Sc5As4S [I4/m], Sb substituting for As, 1 in 16 by mBEEF -> DOS within ~0.4 eV of E_F 0.240 states/eV per atom